## Mn2FeBe3 in P-3m1
DFT-r2SCAN results
magnetic moment: 1.24 μ_B/atom